First-principles data

r²SCAN+rVV10 predicts that a ferroelectric Pca2_1 Hf0.5Zr0.5O2(001) film sandwiched between Zr-terminated ZrN(111) electrodes under short-circuit conditions (8 cation planes thick, ordered alloy, rock-salt ZrN strained to fit the film, abrupt single-domain model, polarization counted from cubic fluorite, at the interface that the polarization points toward) (remark: not checked against measurements; the electrode is strained by up to 6.7%; the film reconstructed here) has a 2D density of O(film)···Zr(electrode) close contacts of 22.7 per nm², a shortest O(film)–Zr(electrode) distance of 2.19 Å, a mean contact distance between the film's oxygen and the electrode's zirconium atoms of 2.30 Å, an areal density of Zr(film)–Zr(electrode) contacts of 12.6 per nm², a shortest contact length between film Zr and electrode Zr atoms of 3.01 Å and a mean Zr–Zr contact length across the film/electrode interface of 3.30 Å.